Simulation summary

At the r2SCAN meta-GGA level, a neutral vacant silver site (Va_Ag) in BaAgP in P63/mmc, hexagonal shows a ΔM_tot per vacancy of 0.00 Bohr magnetons.
At the r2SCAN meta-GGA level, a neutral Ni vacancy in TaNiPt in Pmmn shows a ΔM_tot per vacancy of 0.00 Bohr magnetons.